{"compound": "Li2AuGa", "space_group": "F-43m, No. 216", "method": "r2SCAN, for the best-conducting or the mean polarisation", "ħω_p of the lowest plasmon (most conductive polarisation or polarisation average) [eV]": 3.34}
{"compound": "ZrSCl", "space_group": "Pmmn, No. 59", "method": "r2SCAN, for the best-conducting or the mean polarisation", "ħω_p of the lowest plasmon (most conductive polarisation or polarisation average) [eV]": 2.45}
{"compound": "NbPt2", "space_group": "Immm, No. 71", "method": "r2SCAN, for the best-conducting or the mean polarisation", "ħω_p of the lowest plasmon (most conductive polarisation or polarisation average) [eV]": 12.64}
{"compound": "Li4Zn5Si3", "space_group": "P3m1, No. 156", "method": "r2SCAN+rVV10, for the best-conducting or the mean polarisation", "ħω_p of the lowest plasmon (most conductive polarisation or polarisation average) [eV]": 14.26}